Simulation summary

Task: estimate the RPBE ΔSCF on r2SCAN+rVV10 geometries result for a Cl atom (bonded to Mo, and to Rh of the surface; one of 2 alike) of intact adsorbed MoCl5 on clean Rh(111) surface (surface concentration Γ = 1.01 nm⁻²) (remark: its lab check passed, but had no case like this; includes a rearrangement of the slab).
Answer: Cl 2p3/2 BE (vs. E$_{F}$, one-point calibration to experiment) 198.46 eV

Q: What does r2SCAN give for a Ga atom (neighbours O at 1.83, 1.91, 1.93, 1.96 and 2.16 Å; nearest metal In at 3.13 Å; 2.69 Å from the defect) at interstitial H (charge +1; as a hydroxyl; nearest metals In at 2.6 Å, Ga at 2.6 Å, Ga at 2.7 Å, In at 2.9 Å and In at 2.9 Å) in amorphous In-Ga oxide (In:Ga = 3:1) (remark: such values missed their lab check; a learned potential made the glass)?
A: The ⁷¹Ga C_Q is 16.1 MHz and the quadrupole asymmetry parameter η is 0.29.

Task: estimate the PBEsol result for Sn_3 on clean RuAl(110) (energetically best mounded or standing shape).
Answer: minimum intra-cluster Sn-Sn bond length 2.84 Å, nearest-neighbour distance to surface Ru 2.56 Å, total Bader charge of the cluster 0.42 e, net Hirshfeld spin moment of the cluster 0.6 Bohr magnetons and energy to detach the cluster from the support with its shape held frozen (positive if bound) 6.19 eV

Task: estimate the G0W0@ωB97X-D3(BJ)//ωB97X-D3(BJ) result for gaseous SiMe3(acac) (name: (acetylacetonato)trimethylsilane).
Answer: binding energy of occupied level 1 counted down from the HOMO, degenerate levels counted once 9.0 eV, binding energy of occupied level 2 counted down from the HOMO, degenerate levels counted once 9.3 eV, binding energy of occupied level 3 counted down from the HOMO, degenerate levels counted once 11.1 eV, binding energy of occupied level 4 counted down from the HOMO, degenerate levels counted once 11.2 eV, binding energy of occupied level 5 counted down from the HOMO, degenerate levels counted once 12.0 eV and binding energy of occupied level 6 counted down from the HOMO, degenerate levels counted once 12.6 eV

Task: estimate the r2SCAN result for a Zn atom (bonded to 3 O and 1 H; to 4 O without the defect; 1.61 Å from the defect) at an O vacancy holding one H (charge +1; as H on metal; the missing O was bonded to 4 Zn; nearest metals Zn at 1.6 Å, Zn at 2.0 Å, Zn at 2.1 Å, Zn at 2.9 Å and Zn at 3.5 Å) in amorphous Ga-Zn oxide (Ga:Zn = 1:5) (remark: such values missed their lab check; a learned potential made the glass).
Answer: ⁶⁷Zn quadrupole coupling constant (C_Q) -24.0 MHz and quadrupole asymmetry parameter η 0.16

Q: What does r2SCAN give for the recoil ejection of Br from the surface of initially bare Cu(110), then modified (added Br: 8.4 per nm²) (kick along the outward normal to the Br atom, which has 5 Br-Cu bonds to the surface and lies 0.16 Å below the highest atom, 0.72 nm² cell at 0 K) (remark: this method missed its lab check on differences between elements' cohesive energies)?
A: The vertical dissociation energy for removing a neutral bromine atom at fixed geometry is 2.81 eV.

Task: estimate the r2SCAN+rVV10 result for a Pca2_1 ZrO$_{2}$ (111) slab in vacuum (5 cation layers) (c-axis polarization, 2 H$_{2}$O added to each side of the slab, in-plane cell area 46 Å²) (remark: not checked against measurements; it may have no barrier to the lower form; sensitive to the arrangement of H; only metastable).
Answer: vacuum-level shift on going from the negatively to the positively polarised face -1.03 eV and ionisation energy change ΔIE from the bare film (bulk band-edge reference, two-face average) -0.39 eV

Q: What does B3LYP-D4/C-PCM give for TS2 of H$_{2}$O$_{2}$-mediated oxidation of the Si-Ge bond in the Si(OH)$_{3}$-Ge(SiH$_{3}$)$_{3}$ cluster (SiGe model) in aqueous solution (3 further explicit waters, etchant at 1 mol/L, multistep oxidation; at this point: Ge-O forms, Si-Ge breaks, O-O breaks and 2 H transfers)?
A: The interatomic distance r(Si-Ge) for the bond to the departing group is 2.606 Å and the imaginary-mode frequency ν$_{i}$ (magnitude) is 302 cm-1.

Task: estimate the binary-encounter-Bethe (BEB) theory on G0W0 levels//ωB97X-D3(BJ) result for gaseous La(OAc)3 (name: tris(acetato)lanthanum) (remark: not checked against measurements).
Answer: peak electron-impact total ionization cross section (TICS) 28.3 Å² and incident electron energy at maximum ionization cross section 86 eV

Task: estimate the HSE06 result for the Sc-H pair (Sc$_{\mathrm{Hf}}$–H$_{\mathrm{i}}$) in HZO [Pc] (polar orthorhombic phase, Hf and Zr in alternate (001) planes, charge -1, spin 1/2, about C1 symmetry, nucleus: Sc with 7 O at 2.10 to 2.32 Å and 1 H at 2.36 Å, part of the defect, 3.77 Å from the atom with the most spin) (remark: this charge is never the stable one).
Answer: Voronoi spin population of the atom 0.004 electrons and N$_{d}$↑ − N$_{d}$↓ in the atom's PAW sphere 0.004 electrons

Q: What does r2SCAN+rVV10 give for layered hexagonal AlN co-doped with 16.7 cat% Zn and 16.7 cat% Hf, held flat (film constrained in plane to the (0001) net of the wurtzite phase, equibiaxial strain 0%, alloy modeled by one Al$_{32}$Zn$_{8}$Hf$_{8}$N$_{48}$ SQS) (remark: not checked against measurements)?
A: The a lattice parameter is 3.214 Å and the c-axis length is 4.611 Å.

Q: What does r2SCAN give for the N interstitial (N$_{\mathrm{i}}$) in tetragonal iridium oxide [P4$_{2}$/mnm] (kick-out geometry (lowest energy), N in the O site with the ejected O nearby, 1 O neighbours of N, host O moved off lattice positions)?
A: The lowest of the three local vibrational mode energies of N (host atoms fixed) is 61 meV, the ħω_2 of N in the frozen host (ω$_{1}$ ≤ ω$_{2}$ ≤ ω$_{3}$) is 89 meV and the ħω_max of the three N modes (fixed host) is 122 meV.

Task: estimate the r2SCAN+rVV10 result for the reaction BH2* + H* → BH* + H2(g) (elimination from an adsorbed fragment; the group's H leaves with the other site's H) at two neighbouring atoms of a step's edge (Si-BH2 and Si-H) on otherwise H-covered Si(001)-2×1 with unrebonded SB steps (4.73 nm² cell) (remark: not checked against measurements; a spin crossing wasn't calculated; other bonds change too; the path's product lies well above the lowest).
Answer: reverse reaction barrier relative to the adsorbed product state 0.22 eV

Task: estimate the PBE0-D3(BJ)//ωB97X-D3(BJ) result for the gas-phase dissociative ionization e⁻ + Te(NH2)(NHtBu) → Te(NHtBu)⁺ + NH2 + 2 e⁻ (remark: not checked against measurements; a ground state's spin is unsure).
Answer: E$_{th}$ (thermochemical, 0 K) 9.64 eV

Q: What does RPBE//rev-vdW-DF2 give for Al(CH$_{3}$)$_{3}$* → Al(CH$_{3}$)$_{2}$* + CH$_{3}$* on Al$_{3}$Ta(110) with Al termination and a CH$_{3}$O precoverage of 8.6 per nm² (supercell area of 1.4 nm²) (remark: this method puts whole depositions too far uphill; an adsorbed state may be short-lived; the surface itself rearranges; the layer rearranges into a higher form than its reference, and a lower one may exist; the layer has a lower arrangement that the search missed)?
A: The ΔE of reaction with adsorbates at infinite separation is 0.64 eV.

Q: What does PBEsol on HSE06 geometries give for the Sb-vacancy pair (SbGe–VGe) in alpha-germanium (at the measured lattice, charge -2, spin 1/2, about Cs symmetry, nucleus: Ge with 4 Ge at 2.46 to 2.53 Å, 2.53 Å from the atom with the most spin, mean of 2 alike) (remark: probably depends on the cell's size)?
A: The Voronoi spin population of the atom is 0.048 electrons.

Q: What does harmonic transition-state theory on rev-vdW-DF2 give for H elimination from cyclo[CH$_{2}$CHCHCHCHCH]* to give C$_{6}$H$_{6}$* and H* on the (100) facet of Ir (remark: this method missed its lab check on barriers)?
A: The log₁₀ of the forward rate constant k$_{f}$ (s⁻¹) at 200 °C is 7.9, the log₁₀ of the forward rate constant k$_{f}$ (s⁻¹) at 300 °C is 8.9, the log₁₀ of the forward rate constant k$_{f}$ (s⁻¹) at 400 °C is 9.5 and the base-10 logarithm of the per-site reverse rate constant in s⁻¹ at 300 °C and unit coverages is 1.5.

Q: What does rev-vdW-DF2 give for the reaction Hf(CH3O)(MeCp)2(CH3)* → Hf(CH3O)(MeCp)2* + CH3* on Si-terminated HfSi(210) (axes b < c < a) (remark: this method puts whole depositions too far uphill)?
A: The ΔE of reaction with adsorbates at infinite separation is -0.28 eV.

Q: What does HISS give for model 3 of an O vacancy near the interface of SiO$_{2}$ on polar 4H-SiC faces (SiO$_{2}$/4H-SiC interface #2 (C-face, (000$\bar{1}$)), 5.2 Å on the amorphous SiO$_{2}$ side, bonded to 2 Si) (remark: one site in one model; a metastable level in HSE06; not converged with the cell's size; the same calculation in HSE06 missed its lab check)?
A: The (+2/+1) charge transition level above the VBM of 4H-SiC is 1.41 eV.

Task: estimate the HSE06 ΔSCF result for an O atom (bonded to 2 Hf at 2.06 to 2.15 Å and 1 Zr at 2.11 Å; 2.8 Å from the defect's centre; 2.0 Å into the orthorhombic Hf0.5Zr0.5O2 from the interface) at an O vacancy with added 2 F (charge +1; spin moment 1 μB; at the interface) in a stack of orthorhombic-phase (100) Hf$_{0.5}$Zr$_{0.5}$O$_{2}$ on top of a-SiO$_{2}$ (remark: atoms' shifts narrowly missed their lab check; one small model of the interface; the alloy is an ordered stand-in; the mean of any spin-split line).
Answer: O 1s binding-energy shift relative to the defect-free orthorhombic Hf$_{0.5}$Zr$_{0.5}$O$_{2}$ mean line 0.19 eV

Q: What does HSE06 on r2SCAN geometries give for a Zn atom (bonded to 5 O; to 4 O without the defect; 2.34 Å from the defect) at interstitial H (charge -1; as a hydroxyl; nearest metals Zn at 2.3 Å, Zn at 2.4 Å, Zn at 2.5 Å, Zn at 2.6 Å and In at 2.8 Å) in amorphous In-Ga-Zn-O (In:Ga:Zn = 2:1:3) (remark: such values missed their lab check; a learned potential made the glass; metals trap two of the electrons, and in HSE06 such forms are almost never as stable as charge +1; includes a lasting rearrangement of the glass)?
A: The ⁶⁷Zn quadrupole coupling constant (C_Q) is 12.6 MHz.

Task: estimate the r2SCAN on r2SCAN+rVV10 geometries result for a surface Al atom (bonded to 3 O, and to Br of the adsorbate; 0.4 Å above the adsorbate-free surface's top heavy atom; one of 3 alike) beside intact adsorbed TiBr4 on clean α-Al$_{2}$O$_{3}$(0001) surface (surface concentration Γ = 0.73 nm⁻²) (remark: partly dissociated, with a bond stretched by over 18%).
Answer: ground-state QTAIM charge of Al 2.45 e, Bader charge on Al in the core-hole state, including the charge of the hole 2.79 e and range of initial-state Al 2p3/2 core-level shifts among like atoms (max − min) 0.10 eV

Q: What does ωB97M-V/C-PCM//B3LYP-D4 give for Si-C cleavage by HF$_{2}$⁻(aq) in SiF$_{3}$-CH$_{2}$Si(OH)$_{3}$ (cluster model for SiC or SiCO) (3 additional explicit water molecules, 1 M etchant, associative mechanism) (remark: this method missed its lab check; the change with temperature is unreliable)?
A: The base-10 logarithm of the per-bond Eyring rate in s⁻¹ at 80 °C and an etchant concentration of 1 mol L⁻¹ is -3.8.

Q: What does HSE06 + one-dimensional multiphonon theory give for the Ge-H pair (Ge$_{\mathrm{Si}}$–H$_{\mathrm{i}}$) in beta-silicon nitride [P6$_{3}$/m] (total magnetization (μB): 1 for q = -2, 0 for q = -3, metastable minimum for q = -3) (remark: it has rearranged away from the named sites; one charge is never the lowest (negative U); the pair isn't bound at some charges; the repulsion is overstated; depends on where the coupling is taken; such values missed their lab check badly, and real capture can be far faster)?
A: The electron capture cross section by direct multiphonon emission at 300 K for the defect in charge state -2 is 2e-24 cm², the electron capture cross section by direct multiphonon emission at 450 K for the defect in charge state -2 is 1.2e-22 cm² and the electron capture coefficient C$_{n}$ at 300 K by direct multiphonon capture, initial charge state -2 is 2.8e-17 cm³/s.